DFT results

- rhombohedral TlZrTe2 (R-3m), (0001)-oriented surface: r²SCAN+rVV10 work function 3.0 eV
- CaMo6S8 (R-3), (01-12) surface: r²SCAN work function 5.2 eV
- Th2Hg (I4/mcm), (101) surface: PBE work function 3.4 eV
- Ac2AgAu (Fm-3m), (110) surface: PBE work function 2.9 eV
- hexagonal Ba3ScTe5 (P6_3/mcm), (11-20)-oriented surface: r²SCAN+rVV10 work function 2.8 eV
- Ba4Y3Pb4 (P-42m), (001) surface: PBE work function 1.8 eV
- cubic Y2RuPd (Fm-3m), (111)-oriented surface: r²SCAN+rVV10 work function 3.3 eV
- KPt2 (P6/mmm), (0001) surface: PBE work function 1.9 eV
- low-temperature LaIr2Si2, (103)-oriented surface: r²SCAN work function 3.8 eV
- monoclinic BaIr2Ge2 (P2_1/c), (110)-oriented surface: r²SCAN+rVV10 work function 2.8 eV
- CaLa3Ru2 (P6/mmm), (11-20) surface: r²SCAN work function 2.4 eV
- trigonal CaAl2Si2 (P-3m1), (10-11)-oriented surface: PBE work function 3.7 eV
- thiospinel CuPt2S4, (111)-oriented surface: r²SCAN work function 5.0 eV
- Cs7Li2(PO4)2 (P-1), (100) surface: PBE work function 2.1 eV
- tetragonal LaRuGe3 (I4mm), (100)-oriented surface: r²SCAN+rVV10 work function 4.1 eV
- MoN2 (P63/mmc), (0001) surface: r²SCAN work function 6.8 eV
- trigonal Si3BC3P (P3m1), (11-20)-oriented surface: r²SCAN work function 5.0 eV
- AcAlSi (Imma), (100) surface: r²SCAN work function 3.1 eV
- tetragonal ZrGeTe (P4/nmm), (001)-oriented surface: r²SCAN work function 4.8 eV
- orthorhombic CsSrGe2 (Pmmn), (001)-oriented surface: PBE work function 1.3 eV
- orthorhombic Ta7Mo2In (Cmcm), (010)-oriented surface: r²SCAN+rVV10 work function 3.7 eV
- cubic CuZn3Po4 (P-43m), (100)-oriented surface: r²SCAN+rVV10 work function 5.2 eV
- monoclinic ScHf10N12 (C2/m), (201)-oriented surface: r²SCAN work function 3.0 eV
- tetragonal La2ThSi2 (P4/mbm), (110)-oriented surface: r²SCAN+rVV10 work function 2.8 eV